First-principles data

Compound & Symmetry & Method & Optical reflectivity R at 450 nm [%] & Optical reflectivity R at 550 nm [%] & Optical reflectivity R at 633 nm [%] & Optical reflectivity R at 650 nm [%] \\
\hline
Mg8AgAu2 & C2/m & r2SCAN & 83 & 84 & 84 & 84 \\
BaRhSnGe & No. 129 & r2SCAN & 47 & 47 & 59 & 60 \\